Computed values

Crystal  Symmetry  Method  Magnetic moment [μB/atom]
AlGe4In7Li4Sb4  P2  r2SCAN+rVV10  0.00